DFT results

tetragonal iron nickel antimonide (FeNi6Sb) (space group P4/mmm) by r2SCAN -> density of states within about 0.2 eV of the Fermi level 0.671 states/eV per atom, spin polarisation near the Fermi level -54.26 %, largest spin moment on one atom 3.212 μB